Calculated properties

compound  space group  system  method  remark  result
rhombohedral CaLu2ZrO6  No. 146  -  GAM  -  formation energy -2.97 eV/atom
orthorhombic Al2B2NAs3  No. 38  -  HSE06 hybrid DFT  without LO-TO splitting  highest zone-center phonon frequency 703 cm-1
trigonal Ga7AlTe2Se6  No. 156  -  rev-vdW-DF2  -  formation energy -0.51 eV/atom
triclinic FeGe2F6  No. 2  (001)-plane biaxial strain: -3%  r2SCAN+rVV10  -  longest distance from Fe to its first shell of neighbours 2.089 Å
monoclinic In3Ga4P6As  No. 8  -  HSE06 hybrid DFT  -  calculated smallest direct gap 1.790 eV; hole mass (harmonic mean over directions) 0.225 m_e
rhombohedral TiNb2Pt4Al  No. 166  -  PBEsol+DMFT  -  largest lasting moment of a d shell in the paramagnet 0.281 μB; largest instantaneous moment of a d shell 1.738 μB; mass enhancement of the quasiparticles 1.150
rhombohedral OsTlBr6  No. 166  uniaxial [11-20] strain of -1.5%  r2SCAN meta-GGA  -  lattice constant c 8.532 Å; density 5.653 g/cm³; mean distance to the nearest neighbour 2.590 Å; shortest distance from Br to its first shell of neighbours 2.464 Å; longest distance from Br to its first shell of neighbours 2.467 Å
trigonal Sr2CoZnO2Se2  No. 156  -  PBEsol+DMFT  -  calculated band gap 2.25 eV